DFT results

r2SCAN meta-GGA run on TaNi2 [No. 71] finished: formation energy per atom = -0.3 eV per atom
GGA-PBEsol run on LuZnPO [No. 166] finished: elastic stiffness coefficient c13 = 61.20 GPa, elastic stiffness coefficient c33 = 203.7 GPa, elastic stiffness coefficient c44 = 58.35 GPa, Poisson's ratio (Voigt–Reuss–Hill average) = 0.268, longitudinal acoustic velocity (polycrystalline average) = 5.041 km/s, transverse elastic wave velocity in the polycrystal = 2.837 km/s